We ran r2SCAN on Zn3Sn2SiP6 (C2) (on the lattice of Zn3SiGe2P6) and found that its lowest zone-centre optic mode frequency (negative when imaginary) is 77.04 cm^-1. When Pt4SiGe3 (No. 25) is calculated with HSE06, the computed E_gap is 0.00 eV.